{"formula": "third transition state in the aqueous cleavage of the Si-O bond of SiF-O at a bridgehead of the cage Si(OSiH2O)3SiH (a cluster model of SiO2) by HF", "case": "3 further explicit waters, etchant at 1 mol/L, associative path; at this point: Si-O breaks", "xc": "ωB97M-V/SMD//B3LYP-D4", "WBI of the Si–O bond to the leaving group": 0.25, "q_IAO(central Si) [e]": 2.00, "net atomic charge of the leaving O from IAO population analysis [e]": -0.87}
{"formula": "second transition state in the aqueous cleavage of the Si-O bond of Si(OSiH3)(CH3)2-OSiH3 (a cluster model of a low-k organosilicate) by HF with H3PO4", "case": "3 further explicit waters, etchant at 1 mol/L, its parts already together, associative path; at this point: Si-O breaks and H transfer", "xc": "ωB97M-V/SMD//B3LYP-D4", "WBI of the Si–O bond to the leaving group": 0.41, "q_IAO(central Si) [e]": 1.66, "net atomic charge of the leaving O from IAO population analysis [e]": -0.94}
{"formula": "SiF3-OSiH3 + F⁻ in water, first intermediate of Si-O bond cleavage (cluster model of SiO2)", "case": "4 further explicit waters, etchant at 1 mol/L, associative path; at this point: adduct", "xc": "ωB97M-V/SMD//B3LYP-D4", "WBI of the Si–O bond to the leaving group": 0.68, "q_IAO(central Si) [e]": 2.04, "net atomic charge of the leaving O from IAO population analysis [e]": -1.02}
{"formula": "second transition state in the aqueous cleavage of the Si-O bond of Si(OH)3-OTi(OH)3 (a cluster model of a silicate of Ti) by H3PO4", "case": "3 further explicit waters, etchant at 1 mol/L, associative path; at this point: Si-O breaks", "xc": "ωB97M-V/SMD//B3LYP-D4", "WBI of the Si–O bond to the leaving group": 0.34, "q_IAO(central Si) [e]": 1.88, "net atomic charge of the leaving O from IAO population analysis [e]": -0.62}
{"formula": "third intermediate in the aqueous cleavage of the Si-O bond of Si(OH)2F-OH by water (helped by H3PO4)", "case": "3 further explicit waters, etchant at 1 mol/L, associative path; at this point: adduct", "xc": "ωB97M-V/SMD//B3LYP-D4", "WBI of the Si–O bond to the leaving group": 0.42, "q_IAO(central Si) [e]": 1.93, "net atomic charge of the leaving O from IAO population analysis [e]": -0.72}
{"formula": "third transition state in the aqueous cleavage of the Si-O bond of Si(OH)3-OH by HF2⁻", "case": "6 further explicit waters, etchant at 1 mol/L, associative path; at this point: Si-O breaks", "xc": "ωB97M-V/SMD//B3LYP-D4", "WBI of the Si–O bond to the leaving group": 0.22, "q_IAO(central Si) [e]": 1.94, "net atomic charge of the leaving O from IAO population analysis [e]": -0.76}
{"formula": "third transition state for neutral hydrolysis of the Si-O bond of Si(OH)3-OSi(OSiH3)3, a cluster model of SiO2, in pure water", "case": "3 further explicit waters, in pure water, associative path; at this point: H transfer", "xc": "ωB97M-V/SMD//B3LYP-D4", "WBI of the Si–O bond to the leaving group": 0.40, "q_IAO(central Si) [e]": 1.87, "net atomic charge of the leaving O from IAO population analysis [e]": -0.90}
{"formula": "second transition state (TS2) in the mechanism by which HF cleaves the Si–O bond of Si(OH)F2-OSiH3 (a cluster representing SiO2) in water", "case": "2 further explicit waters, etchant at 1 mol/L, associative path; at this point: H transfer", "xc": "ωB97M-V/SMD//B3LYP-D4", "WBI of the Si–O bond to the leaving group": 0.46, "q_IAO(central Si) [e]": 2.02, "net atomic charge of the leaving O from IAO population analysis [e]": -0.90}